Compound; System; Method; Remark; Shift in Cr 2p3/2 core ionisation energy relative to chromium attached to 6 C in Cr(CO)₆ gas [eV]
hydroxylated α-Al2O3(0001), with 15.3 bridging OH per nm²; "Cr atom (in C5CrO5; bonded to 5 C, and to O of the surface) of the adsorbed product of the step Cr(CO)6 → Cr(CO)5* + CO, coverage 0.73 per nm²"; HSE06 ΔSCF on r²SCAN+rVV10 geometries; "not checked against measurements; the product may have lower forms; less sure for a transition metal in a compound"; -2.01